HSE06 hybrid DFT predicts that the (1 1 0) facet of CaAgGe2O6 (space group C2/c) (outermost layer O, subsurface Ca, from the bulk band edges) has an electron affinity of 5.1 eV.